DFT results

r²SCAN+rVV10 run on alpha-cristobalite SiO2 (101) surface carrying 4.9 × 10¹⁴ single silanols/cm², band of the O-H stretch of weakly hydrogen-bonded OH bonded to In and Si (one mode per cell) at the reacting site before the step In-O-H* + HfCl4 → In-O-HfCl3* + HCl (earlier: InMe3 binds at O-H and loses Me as CH4, then H2O replaces the grafted group's Me with OH, releasing CH4 (twice)), slab model with a cell area of 1.6 nm² finished: average length of the stretching bonds = 0.976 Å, Cartesian spring constant between the bonded atoms along the internuclear axis = 44.1 eV/Å², H···O hydrogen bond distance = 2.28 Å